DFT results

* R-3m SrSn₂As₂(0001) on Fm-3m TiN(100): r2SCAN+rVV10 W_sep 0.565 J/m^2, d_min (film–substrate) 3.03 Å, V_CPD 0.975 eV
* P6₃/mmc MoTe₂(0001) on I4₁/a NbO₂(100): r2SCAN+rVV10 W_sep 0.350 J/m^2, d_min (film–substrate) 3.26 Å, interfacial dipole 0.339 eV
* Fm-3m KF(100) on Pnma MoO₃(100): r2SCAN+rVV10 W_sep 0.164 J/m^2, d_min (film–substrate) 2.83 Å, interfacial dipole -0.198 eV
* I4/mcm CoSn₂(110) on Pnma PdGe(101): r2SCAN+rVV10 W_sep 2.02 J/m^2, d_min (film–substrate) 2.29 Å, V_CPD -0.392 eV
* F-43m AlSb(110) on Fm-3m LiBr(110), fit 2: r2SCAN+rVV10 W_sep 0.328 J/m^2, d_min (film–substrate) 2.49 Å, interfacial dipole 1.09 eV
* I4/mcm Pt3Ge(211) on Fm-3m TiC(100): r2SCAN+rVV10 W_sep 3.03 J/m^2, d_min (film–substrate) 1.99 Å, V_CPD 0.644 eV
* P2₁/c ZnAs₂(100) on F-43m GaAs(100): r2SCAN+rVV10 W_sep 0.701 J/m^2, d_min (film–substrate) 2.38 Å, interfacial dipole -0.550 eV
* P-421m BaTe3(100) on P-3c1 Mg4Ta2O9(0001): r2SCAN+rVV10 W_sep 0.315 J/m^2, d_min (film–substrate) 2.92 Å, interfacial dipole 0.204 eV